Computed values

* wurtzite Al0.75Sc0.25N with Ga on 16.7% of the cation sites, (0001) film at -1% biaxial strain, one quasi-random Al28Sc12Ga8N48 cell, uniform polarization reversal through the layered hexagonal structure: LDA c-axis spontaneous polarization, half the polarization change on switching 125.9 μC/cm2